{"compound": "TiGeO4", "space_group": "P2/c", "system": "Er substituting for Ti, 1 in 4", "method": "HSE", "calculated energy separation between the highest filled and lowest empty states [eV]": 0.273, "net spin magnetic moment per cell [Bohr magnetons]": 4, "maximum local spin moment [Bohr magnetons]": 3.058}
{"compound": "YSc2CBi", "space_group": "P2/m", "system": "Ge substituting for Bi, 1 in 6", "method": "GGA-PBEsol", "electronic density of states near the Fermi level (within about 0.4 eV) [states/eV per atom]": 0.691}